Computed values

PBE0-D3(BJ)/SMD//B3LYP-D4 predicts that Si(OSiH$_{3}$)$_{2}$(OH)-CH$_{3}$ Si-C bond oxidation by H$_{2}$O$_{2}$/F⁻(aq), cluster model of low-k organosilicate glass (3 further explicit waters, etchant at 1 mol/L, its parts already together, multistep oxidation) (remark: this method missed its lab check; the change with temperature is unreliable) has a log10 of the Eyring rate constant per bond (s⁻¹) at 80 °C and 1 M preassociated etchant of -10.5.